DFT results

crystal, case, method, remark, stable charge state q for EF = EV (Si) [e], q at EF = E_CBM of Si [e]
"silicon dangling bond with two Si neighbors and one O neighbor, near the interface between Si(001) and SiO2", "z = 1.3 Å into Si, with z = 0 at interface 1", HSE06, one site in one model; shallow levels aren't counted, 1, 0.00